Calculations on the interface between Ga<sub>3</sub>Y and HfO<sub>2</sub> with DFT (r2SCAN) (remark: a learned potential made the glass; this method failed a lab check: effective work function on HfO₂) yield an EWF of 3.44 eV.
With DFT (r2SCAN), we obtain for TaZr on amorphous HfSiO4 (remark: a learned potential made the glass; this method failed a lab check: effective work function on HfO₂) an EWF of 3.99 eV.
With DFT (r2SCAN), we obtain for the interface between AlSc and HfO<sub>2</sub> (remark: a learned potential made the glass; this method failed a lab check: effective work function on HfO₂) an EWF of 3.35 eV.
Calculations on Ru3Ca on amorphous HfO2 with DFT (r2SCAN) (remark: a learned potential made the glass; this method failed a lab check: effective work function on HfO₂) yield an EWF of 3.38 eV.